Simulation summary

- GeSi5 (R32), (0001) face, hydrogen-terminated film, 12.7 Å thick: HISS calculated minimum direct band gap 2.161 eV